Simulation summary

r²SCAN+rVV10 predicts that one Au atom on free-standing pristine monolayer h-BN, at 6% biaxial tension (where it lands) has a Bader charge of Au of -0.13 e, a Hirshfeld moment of Au of 0.80 μB, a net spin moment of 1 μB and a shortest Au-N distance of 2.33 Å.